Calculated properties

- GeSi₂N₄ [P2₁/m, no. 11], under uniaxial strain of +0.8% in the [001] direction: PBE d_max from Si to its first coordination shell 1.764 angstrom, mean strain normal to the load axis -0.224 %
- HfWTi2Si4 [Pm], +1.6% uniaxial strain along [100]: PBEsol d_max from Si to its first coordination shell 2.833 angstrom, mean strain normal to the load axis -0.443 %